compound	system	method	remark	electron Fermi energy referenced to the conduction band edge [eV]
Zn-site-doped InGaZnO4 (R3m, Ge/(Ge + Zn) = 6.25 at.%, N_Ge = 7.7×10²⁰ cm⁻³)	crystal with Ga and Zn in separate layers, periodic array of neutral dopants, at the undoped r2SCAN lattice, no spin-orbit coupling	TASK on r2SCAN geometries	not checked against measurements	1.341